compound & case & method & remark & log₁₀ of the upper-bound high-pressure-limit rate coefficient in s⁻¹ at 200 °C & log₁₀ of the upper-bound high-pressure-limit rate coefficient in s⁻¹ at 300 °C & log₁₀ of the upper-bound high-pressure-limit rate coefficient in s⁻¹ at 400 °C \\
\hline
gas-phase reaction Cr(dmap)3 → Cr(dmap)2 + dmap & dmap: 1-dimethylamino-2-propoxo & a collision-limit estimate on ωB97M(2)//PBE0-D3(BJ) & not checked against measurements & -11.1 & -5.3 & -1.2 \\
the gas-phase reaction YCl3(OMe2) → YCl3 + Me2O & - & a collision-limit estimate on r2SCAN-D4//PBE0-D3(BJ) & not checked against measurements & 2.7 & 5.2 & 7.0 \\